Task: estimate the HSE06 hybrid DFT result for intermetallic W5Rh in P4/mmm, no. 123.
Answer: density of states within about 0.2 eV of the Fermi energy 0.635 states/eV per atom

Task: estimate the DFT (PBEsol) result for Hf2Co6C in Fm-3m (spins alternating (111) planes).
Answer: density of states within about 0.2 eV of the Fermi energy 0.966 states/eV per atom, largest on-site spin moment 0.000 Bohr magnetons and total energy with respect to the ferromagnetically initialised solution 9.66 meV per Co atom